* HfSi<sub>5</sub>C<sub>6</sub> [R3]: PBEsol static dielectric constant 14.3
* Hg<sub>3</sub>MgTe<sub>4</sub> [Amm2], on the lattice of CdHg3Te4: BEEF-vdW (remark: without LO-TO splitting) highest zone-center phonon 225 cm-1
* Al<sub>9</sub>NbTaTi [Fmm2]: GAM volume 15.4 Å³/atom
* CuAu-type GaCuSe<sub>2</sub>: LDA theoretical band gap 0.00 eV [observed: GaCuSe2 (chalcopyrite, I-42d): band gap 1.73 eV (low temperature)]